crystal	symmetry	method	volume per atom [Å³/atom]
Sr32TaV7N32	P1, No. 1	DFT-r2SCAN	18.8
Hf5TaN6	C2/m	DFT-r2SCAN	11.4
Cr5SiB2	I4/mcm, No. 140	DFT-r2SCAN	10.4
Hf2Ti3C4	C2/m, No. 12	DFT-r2SCAN	12.3